Simulation summary

Q: What does G0W0+BSE give for InScB2N4 (space group P3m1) (on the lattice of InAlB2N4)?
A: The ground-state direct-exciton binding energy is 0.294 eV and the spectral position of the lowest-energy bright exciton is 2.337 eV.

Q: What does r2SCAN give for SnTe2 (tin ditelluride) (space group Pa-3, No. 205) (-3% isotropic strain within the (111) plane)?
A: The theoretical Eg is 0.0 eV.

Task: estimate the r2SCAN+rVV10 result for YGaI2Cl2 (space group P-1) (+1% biaxial strain in the (001) plane).
Answer: theoretical minimum direct band gap 2.019 eV

Q: What does HSE06 give for Bi2IO4Yb (space group P4/mmm, No. 123)?
A: The D(E) averaged from about 0.2 eV below to about 0.2 eV above EF is 0.295 states/eV per atom.